Simulation summary

* C₆H₅N₂NaO₆ (space group C2, #5): r2SCAN+rVV10 electrons per atom (filled shells, H 1s) 0.5, band centre from the valence band top (filled shells, H 1s) -6.38 eV